First-principles data

According to PBEsol, a neutral Pt vacancy in Pt (Fm-3m) (27-atom cell) has a N(E) within ~0.4 eV of E$_{F}$ of 1.439 states/eV per atom.

According to r2SCAN, Ni$_{2}$FeCo$_{3}$P$_{4}$ (#6) has a N(E) within ~0.4 eV of E$_{F}$ of 0.310 states/eV per atom, a degree of spin polarisation around E$_{F}$ of -26.39 % and a largest on-site spin moment of 0.976 μB.